We ran EAM (force field) on hcp ruthenium ((10-10) in-plane biaxial strain of -2.4%) and found that its energy relative to the unstrained cell is 42.27 meV/atom and its mean in-plane stress, positive in tension is -22.38 GPa.

We ran DFT-PBEsol on ordered Sn0.25Ge0.75Se in C2/m ((001) in-plane biaxial strain of +0.5%) and found that its energy relative to the unstrained cell is 0.403 meV/atom and its mean in-plane stress, positive in tension is 0.643 GPa.

We ran PET-OMat-S (machine-learned potential) on ordered In0.75Ga0.25Te0.875S0.125 in Amm2 ([100] axis strained uniaxially by +1%) and found that its energy relative to the unstrained cell is 0.445 meV/atom and its uniaxial stress, positive in tension is 0.449 GPa.

When ScZnInO4 in R3m (-2.4% [11-20] uniaxial strain, lateral dimensions fixed) is calculated with r2SCAN+rVV10, the energy relative to the unstrained cell is 6.117 meV/atom and the uniaxial stress, positive in tension is -6.654 GPa.

We ran PET-OMat-S (machine-learned potential) on a two-dimensional (2D) nanosheet of W2MoS4Se2 (biaxially strained in plane by -1.5%) and found that its energy relative to the unstrained cell is 6.428 meV/atom and its mean in-plane stress, positive in tension is -2.309 N/m.

When silver selenide in P2_12_12_1 ((001) in-plane biaxial strain of +0.75%) is calculated with DFT-PBEsol, the energy relative to the unstrained cell is 0.431 meV/atom and the mean in-plane stress, positive in tension is 0.513 GPa.

We ran SevenNet-0+D3(BJ) (machine-learned potential) on Bi3SbTe6 in Pm ((001) in-plane biaxial strain of +1.5%) and found that its energy relative to the unstrained cell is 1.933 meV/atom and its mean in-plane stress, positive in tension is 0.611 GPa.

We ran MACE-MPA-0 (machine-learned potential) on kesterite Cu2ZnGeTe4 ((001) in-plane biaxial strain of +0.8%) and found that its energy relative to the unstrained cell is 0.555 meV/atom and its mean in-plane stress, positive in tension is 0.393 GPa.